Simulation summary

Formula; Space group; Functional; Remark; Electron effective mass [m₀]
ordered LiTe0.5S1.5; No. 9; PBEsol; doubtful; 0.46
BiI6InK2; No. 146; LDA; -; 0.30
GeSiS4; I-4; r²SCAN; -; 0.96
As3Ga5PSb; No. 44; AK13; -; 0.09
As3Ga3In3PSb2; No. 8; HSE06; -; 0.04
ordered MgSb1.5As0.5; No. 5; PBEsol; -; 0.21
S2Se4Sn3; No. 156; optB88-vdW; -; 0.35
ordered Sn0.25Ge0.75S2; No. 1; PBEsol; doubtful; 1.03
Br6CsIn2Y; No. 146; PBEsol; -; 2.48
Cl2Cs2F4Te; No. 139; r²SCAN; doubtful; 1.86
Rb3TaTeSePo2; Cm; r²SCAN; -; 0.96
AsCa4ClSe2; No. 139; r2SCAN+rVV10; doubtful; 0.41